DFT results

## decomposition of SiH$_3$CH$_3$* to SiH$_2$CH$_3$* + H* on Ru/Si-terminated RuSi(110) in the CsCl structure type, preloaded with 13.4 O/nm², 0.97 nm² cell
r2SCAN+rVV10//rev-vdW-DF2 results
remark: the same calculation in rev-vdW-DF2 missed its lab check on clean surfaces' barriers; the layer has a lower arrangement that the search missed; the surface itself rearranges; counts from the reactant's rearranged layer; the top may be too high, as its layer is in a higher form than the reactant's; may include a further rebuilding of the surface; the barrier may be too low, as DFT didn't follow the whole path; it binds differently on the clean surface
transition-state energy relative to that on the clean surface, both referenced to the gas phase: 2.43 eV

## reaction NiCp2* → Ni(Cp)* + (Cp)* on Ni/Si-terminated NiSi(111) precovered with 7.8 Ni per nm², 1.54 nm² cell
rev-vdW-DF2 results
remark: this method missed its lab check on clean surfaces' barriers; it binds differently on the clean surface; the clean surface's value is doubtful
transition-state energy relative to that on the clean surface, both referenced to the gas phase: -2.72 eV

## reaction Rh(CH2CHCHCH2)(Cp)* → Rh(Cp)* + CH2CHCHCH2* on Rh(211) precovered with 11.2 H per nm², 1.78 nm² cell
optB88-vdW//rev-vdW-DF2 results
remark: the same calculation in rev-vdW-DF2 missed its lab check on clean surfaces' barriers; it binds differently on the clean surface
transition-state energy relative to that on the clean surface, both referenced to the gas phase: 1.11 eV

## the reaction CH3CH2I* → CH2CH2I* + H* on Ir(111) precovered with 1.9 (MeCp) per nm², 1.61 nm² cell
optB88-vdW//rev-vdW-DF2 results
remark: the same calculation in rev-vdW-DF2 missed its lab check on clean surfaces' barriers; the clean surface's cell may differ in width; further bonds break past the saddle
transition-state energy relative to that on the clean surface, both referenced to the gas phase: 0.33 eV

## H transfer to the surface (Si$_3$H$_8$* → SiH$_3$SiH$_2$SiH$_2$* + H*) on the Si-terminated Mo$_3$Si(110) slab with a preadsorbed F layer of 14.8 atoms nm⁻², 1.35 nm² cell
r2SCAN+rVV10//rev-vdW-DF2 results
remark: the same calculation in rev-vdW-DF2 missed its lab check on clean surfaces' barriers; the layer has a lower arrangement that the search missed; the surface itself rearranges; counts from the reactant's rearranged layer; the top may be too high, as its layer is in a higher form than the reactant's; may include a further rebuilding of the surface; it binds differently on the clean surface
transition-state energy relative to that on the clean surface, both referenced to the gas phase: 2.04 eV

## reaction Si2Cl6* → 2 SiCl3* on Co/Si-terminated CoSi(100) precovered with 2.6 acac per nm², 1.56 nm² cell, acac: acetylacetonate
RPBE//rev-vdW-DF2 results
remark: a lower path, on which other bonds change too, may exist; it binds differently on the clean surface; the clean surface's cell may differ in width
transition-state energy relative to that on the clean surface, both referenced to the gas phase: 3.50 eV

## cleavage of SiH$_3$CH$_3$* into SiH$_2$CH$_3$* + H* on a tetragonal MoSi$_2$(112) slab terminated by Si and pre-covered by 2.4 (CH$_3$)$_3$CN per nm², 1.65 nm² cell
rev-vdW-DF2 results
remark: this method missed its lab check on clean surfaces' barriers; the clean surface's cell may differ in width; it binds differently on the clean surface
transition-state energy relative to that on the clean surface, both referenced to the gas phase: 0.84 eV

## the reaction HCOOH* → COOH* + H* on Ru(0001) precovered with 1.3 (Cp) per nm², 1.59 nm² cell
rev-vdW-DF2 results
remark: this method missed its lab check on clean surfaces' barriers; the clean surface's cell may differ in width
transition-state energy relative to that on the clean surface, both referenced to the gas phase: 0.05 eV

## elementary step MoO$_2$Br$_2$* + Zn* ⟶ MoO$_2$Br* + ZnBr* on Zn-precovered Mo(110) at 14.3 Zn per nm², 1.12 nm² cell
optB88-vdW//rev-vdW-DF2 results
remark: the same calculation in rev-vdW-DF2 missed its lab check on clean surfaces' barriers; the clean surface's value is doubtful; the top lies below the separated reactants or products
transition-state energy relative to that on the clean surface, both referenced to the gas phase: 3.32 eV

## the reaction SiH3CH3* → CH3* + SiH3* on Si-terminated TaSi2(10-12) precovered with 3.9 N(CH3)2 per nm², 1.53 nm² cell
rev-vdW-DF2 results
remark: this method missed its lab check on clean surfaces' barriers; the layer rearranges into a higher form than its reference, and a lower one may exist; only an estimate, as no saddle converged; the clean surface's value is doubtful
transition-state energy relative to that on the clean surface, both referenced to the gas phase: 1.69 eV

## the reaction Co(CO)3(NO)* → Co(CO)3* + NO* on Si-terminated CoSi2(111) precovered with 8.1 H per nm², 1.12 nm² cell
optB88-vdW//rev-vdW-DF2 results
remark: the same calculation in rev-vdW-DF2 missed its lab check on clean surfaces' barriers; counts from the reactant's rearranged layer; the top may be too high, as its layer is in a higher form than the reactant's; the clean surface's value is doubtful; DFT didn't follow the whole path; it binds differently on the clean surface
transition-state energy relative to that on the clean surface, both referenced to the gas phase: -0.16 eV

## reaction Sc(acac)3* → Sc(CH3C(O)CHC(CH2)O)(acac)2* + H* on Al/Sc-terminated Al3Sc(111) precovered with 10.3 Sc per nm², 2.03 nm² cell, acac: acetylacetonate
optB88-vdW//rev-vdW-DF2 results
remark: the same calculation in rev-vdW-DF2 missed its lab check on clean surfaces' barriers; the surface itself rearranges; it binds differently on the clean surface
transition-state energy relative to that on the clean surface, both referenced to the gas phase: -8.89 eV

## Al(CH$_3$)$_3$* → Al(CH$_3$)$_2$* + CH$_3$* step on Al-terminated Al$_3$Ta(110) already holding 8.6 CH$_3$O* per nm², 1.4 nm² cell
r2SCAN+rVV10//rev-vdW-DF2 results
remark: the same calculation in rev-vdW-DF2 missed its lab check on clean surfaces' barriers; the layer has a lower arrangement that the search missed; the saddle has no imaginary mode on a rigid slab; the surface itself rearranges; the layer rearranges into a higher form than its reference, and a lower one may exist; the clean surface was searched harder than the layer; getting through the layer probably has a higher barrier; it binds differently on the clean surface; the clean surface's value is doubtful
transition-state energy relative to that on the clean surface, both referenced to the gas phase: 2.62 eV

## reaction Ni(dmap)2* → Ni(CH3N(CH3)CH2C(CH3)O)(dmap)* + H* on Al/Ni-terminated NiAl(110) precovered with 4.9 Al(CH3) per nm², 1.64 nm² cell, dmap: 1-dimethylamino-2-propoxide
optB88-vdW//rev-vdW-DF2 results
remark: the same calculation in rev-vdW-DF2 missed its lab check on clean surfaces' barriers; the barrier may be too high, as the path starts above the reactants' lowest state; the clean surface's cell may differ in width
transition-state energy relative to that on the clean surface, both referenced to the gas phase: 0.71 eV

## the reaction Si2Cl6* → 2 SiCl3* on Si-terminated PtSi(011) (axes b < a < c) precovered with 15.8 Si per nm², 1.58 nm² cell
optB88-vdW//rev-vdW-DF2 results
remark: the same calculation in rev-vdW-DF2 missed its lab check on clean surfaces' barriers; the search may have missed a lower arrangement of the layer; DFT didn't follow the whole path; the clean surface's value is doubtful; it binds differently on the clean surface
transition-state energy relative to that on the clean surface, both referenced to the gas phase: 0.07 eV

## SiH$_3$Cl(a) → SiH$_2$Cl(a) + H(a) on Si-terminated t-WSi$_2$(112) predosed to a coverage of 18.5 W atoms/nm², 1.24 nm² cell
RPBE//rev-vdW-DF2 results
remark: the surface itself rearranges; the layer rearranges into a higher form than its reference, and a lower one may exist; the layer is metastable; only an estimate, as no saddle converged; a reactant or product has no intact minimum; the clean surface's value is doubtful; it binds differently on the clean surface
transition-state energy relative to that on the clean surface, both referenced to the gas phase: -2.42 eV